1. AgCuIn2Te4 in I-42m, +2% biaxial strain in the (001) plane, other dimensions held: B3LYP calculated lowest direct band-gap energy E_dir 0.799 eV
2. Rb₂GeF₂Cl₄ in I4/mmm, #139: PBEsol average electron effective mass 0.68 m0
3. CuSe (copper monoselenide) in Pmmn, #59, on the lattice of CuTe: HSE12s (remark: doubtful) ⟨vF⟩ 5.640 10⁵ m/s
4. Ti2MoRu in Fm-3m: PET-OMAD-S (machine-learned potential) G_VRH 54.96 GPa, VRH-averaged elastic modulus E 150.1 GPa, single-crystal elastic constant C11 298.1 GPa, single-crystal elastic constant C12 130.8 GPa, single-crystal elastic constant C44 41.24 GPa, Poisson's ratio (Voigt–Reuss–Hill average) 0.366
5. L12 Pt₃In, +2.4% uniaxial strain along [001]: HSE06 calculated energy band gap 0.0 eV [observed: unstrained Pt3In (Cu3Au type, Pm-3m): band gap = 0 eV (a metal, no gap)]
6. SrNbNO₂ in I4cm, #108, +1% uniaxial strain along [110], other dimensions held: PBEsol lowest ω_opt(Γ) (< 0 if imaginary) 77.77 1/cm
7. ZrAuCu₄ in F4̄3m, #216: TPSS calculated energy band gap 0.0 eV
8. rock-salt titanium mononitride, +2.4% biaxial strain in the (111) plane, other dimensions held: LAK D(E) averaged from about 0.2 eV below to about 0.2 eV above EF 0.460 states/eV per atom, ⟨vF⟩ 6.602 10⁵ m/s, energy relative to the unstrained structure 25.11 meV per atom, average in-plane stress (tensile positive) 15.34 GPa
9. Sr₂RuGa in R3m, #160, at 4.5 GPa: LDA (remark: doubtful: it relaxed to a cell whose proportions differ from the given one's by over 8%) V/N 26 Å³ per atom
10. Al₂B₃N₄Sb in Imm2, #44: TPSS D(E) averaged from about 0.2 eV below to about 0.2 eV above EF 0.116 states/eV per atom
11. Mg₂PtAuGa in C2/c, #15: PET-OMat-S (machine-learned potential) incompressibility 86 GPa
12. GdSc₄ in I4/mmm, #139: PBEsol+SOC (remark: not the ground state) D(E) averaged from about 0.2 eV below to about 0.2 eV above EF 1.805 states/eV per atom, highest spin moment of any atom 6.869 μB, maximum absolute m_orb over all atomic sites 0.051 μB
13. Ta₄FeCo in I422, #97, +3% shear strain between [110] and [001]: PBEsol (remark: without LO-TO splitting) maximum zone-center phonon frequency (no LO-TO splitting) 314 1/cm
14. Li₄Cl₃Br in Pm3̄m, #221, -1.2% biaxial strain in the (001) plane: HSE06 calculated lowest direct band-gap energy E_dir 7.335 eV, energy relative to the unstrained structure 0.940 meV per atom, average in-plane stress (tensile positive) -0.730 GPa
15. SrCaMgPBi in Cmc2₁, #36: PBEsol V/N 28 Å³ per atom
16. AlBr2I in P-1: rVV10 (remark: without LO-TO splitting) maximum zone-center phonon frequency (no LO-TO splitting) 426 1/cm
17. Ru₂CoAl₄ in R3̄m, #166: r2SCAN V/N 14 Å³ per atom
18. Ti3N in P6322: r2SCAN (remark: doubtful) resistivity ρ at 300 K 89 μΩ·cm
19. 3R-niobium(IV) selenide, +0.5% biaxial strain in the (0001) plane: r2SCAN+D3(BJ) a-axis lattice constant 3.476 angstrom, lattice parameter c 19.11 angstrom, crystal density 6.250 g/cm3, mean nearest-neighbour (NN) spacing 2.601 angstrom, shortest Nb–X distance (X in the first shell) 2.599 angstrom, longest Nb bond length in the first coordination shell 2.604 angstrom [observed: unstrained NbSe2 (3R, R3m): a = 3.45 Å; unstrained NbSe2 (P63/mmc): density = 6480 kg/m³]
20. W₃Se₂Te₄ in P6̄m2, #187, -0.8% uniaxial strain along [0001]: r2SCAN+rVV10 energy relative to the unstrained structure 0.209 meV per atom, σ (uniaxial, tension positive) -0.347 GPa
21. Ga₃AlNAs₃ in Pmm2, #25: vdW-DF3-opt1 (remark: doubtful: it includes the strain energy of another functional's geometry) ΔHf -0.3 eV per atom
22. AlBiO₄ in Cmmm, #65: LAK V/N 11 Å³ per atom
23. WVSiGe₃ in Amm2, #38: PET-OMat-S (machine-learned potential) ΔHf -0.1 eV per atom
24. LaCuS₂ in P4̄2₁m, #113: optB88-vdW ΔHf -1.6 eV per atom